First-principles data

[r²SCAN+rVV10] Cd2Ge2SbP3 (space group C2), (11-1) surface: surface energy σ = 0.74 J m⁻²
[r2SCAN] Hf2N (dihafnium nitride) (space group No. 58), (211) surface: surface energy σ = 2.44 J m⁻²
[r2SCAN] Sr2Mg7 (space group No. 166), (11-26) surface: surface energy σ = 0.71 J m⁻²
[r²SCAN+rVV10] In31TcTe16Se32 (space group No. 8), (001) surface (remark: may be polar): surface energy σ = 0.49 J m⁻²